[r2SCAN] ilmenite MgSnO3(0001): ΔE_H* (anion site) = 1.55 eV
[r2SCAN] Ho5Tl3 (P63/mcm), (0001) surface: surface energy = 1.02 J/m²
[r2SCAN] Sc3N2 (#166): rigidity modulus = 59 GPa, tensile modulus = 152 GPa
[r2SCAN+rVV10] Li2Sn2Se3 (#12): average volume per atom = 23.8 Å^3/atom
[HSE06+D3] ordered GeTe0.8Se0.2 (#139): computed band gap = 0.16 eV
[HSE06, as a correction to r2SCAN+rVV10] stannite-type CuZn2InS4(110): IP_HSE06 = 6.11 eV, depth of the HSE06 conduction band edge below the vacuum level at the most stable surface = 4.02 eV
[r2SCAN] CuCr2O4 (I41/amd): crystal density = 5.47 g cm⁻³, formation energy with respect to competing phases = 8 meV/atom, cohesive energy per atom = 5.12 eV per atom [lab value: density 5.4 g/cm³ (tetragonal spinel)]
[r2SCAN] La3MgBi5 (P63/mcm): formation energy = -0.88 eV per atom
[r2SCAN] merenskyite (PdTe2), (0001) face: molecular H2S adsorption energy (DFT, r2SCAN) = -0.08 eV
[r2SCAN] C2N2 (#61): formation energy = 0.73 eV per atom
[r2SCAN+rVV10] ordered Mg0.2Zn0.8Te(10-11) (#156): surface energy = 0.45 J/m²
[r2SCAN] Zn2Sc2O5 (#160): average volume per atom = 12.2 Å^3/atom
[RPBE] YbMg2Bi2(10-11) (#164) (remark: relaxed again to a volume 8% larger than its try's): RPBE-calculated hydrogen adsorption energy ΔE_H* = 0.56 eV
[DD-r2SCANH with spin-orbit coupling] ordered MgTe0.75Se0.25 (#121): computed band gap = 3.66 eV
[r2SCAN+rVV10] GeNbTe6 (#2): crystal density = 6.58 g cm⁻³, cohesive energy per atom = 3.47 eV per atom, DOS(EF) = 0.276 per eV per atom
[r2SCAN] Heusler Ni2ZrIn: computed band gap = 0.00 eV